{"formula": "ordered InP0.5As0.5", "sg": "P-4m2, No. 115", "case": "ε_biax = +2.25% in the (001) plane, all other strains zero", "xc": "GGA-PBEsol", "energy difference ΔE with respect to the unstrained lattice [meV/atom]": 9.521, "mean biaxial stress (tension positive) [GPa]": 2.712}